the gas-phase reaction GaMe2(nBu) → GaMe2 + nBu by a collision-limit estimate on ωB97M-V//PBE0-D3(BJ) (remark: not checked against measurements) → log10 k∞ (s⁻¹), upper bound, 200 °C -13.2, log10 k∞ (s⁻¹), upper bound, 300 °C -7.3, log10 k∞ (s⁻¹), upper bound, 400 °C -3.3
gas-phase reaction GeH2(NMe3) → GeH2 + NMe3 by a collision-limit estimate on ωB97M(2)//PBE0-D3(BJ) (remark: not checked against measurements) → log10 k∞ (s⁻¹), upper bound, 200 °C 4.1, log10 k∞ (s⁻¹), upper bound, 300 °C 6.4, log10 k∞ (s⁻¹), upper bound, 400 °C 8.0
gas-phase reaction [BH2(vinyl)]2 → 2 BH2(vinyl) by a collision-limit estimate on ωB97M-V//PBE0-D3(BJ) (remark: not checked against measurements) → log10 k∞ (s⁻¹), upper bound, 200 °C 6.4, log10 k∞ (s⁻¹), upper bound, 300 °C 8.7, log10 k∞ (s⁻¹), upper bound, 400 °C 10.3
gas-phase reaction AlMe2(NiPr2) → AlMe2 + NiPr2 by a collision-limit estimate on PBE0-D3(BJ) (remark: not checked against measurements) → log10 k∞ (s⁻¹), upper bound, 200 °C -20.4, log10 k∞ (s⁻¹), upper bound, 300 °C -13.4, log10 k∞ (s⁻¹), upper bound, 400 °C -8.5
gas-phase reaction GaHMe2 → GaHMe + Me by a collision-limit estimate on CCSD(T)//PBE0-D3(BJ) (remark: not checked against measurements) → log10 k∞ (s⁻¹), upper bound, 200 °C -17.0, log10 k∞ (s⁻¹), upper bound, 300 °C -10.8, log10 k∞ (s⁻¹), upper bound, 400 °C -6.5
the gas-phase reaction NbI5 → NbI4 + I by a collision-limit estimate on r²SCAN-D4//PBE0-D3(BJ) (remark: not checked against measurements) → log10 k∞ (s⁻¹), upper bound, 200 °C 1.6, log10 k∞ (s⁻¹), upper bound, 300 °C 4.2, log10 k∞ (s⁻¹), upper bound, 400 °C 6.1
the gas-phase reaction WO(NH2)4 → WO(NH2)3 + NH2 by a collision-limit estimate on CCSD(T)//PBE0-D3(BJ) (remark: not checked against measurements) → log10 k∞ (s⁻¹), upper bound, 200 °C -12.7, log10 k∞ (s⁻¹), upper bound, 300 °C -7.1, log10 k∞ (s⁻¹), upper bound, 400 °C -3.2
gas-phase reaction Y(iPrCp)3 → Y(iPrCp)2 + iPrCp by a collision-limit estimate on ωB97M(2)//PBE0-D3(BJ) (remark: not checked against measurements) → log10 k∞ (s⁻¹), upper bound, 200 °C -23.2, log10 k∞ (s⁻¹), upper bound, 300 °C -15.3, log10 k∞ (s⁻¹), upper bound, 400 °C -9.9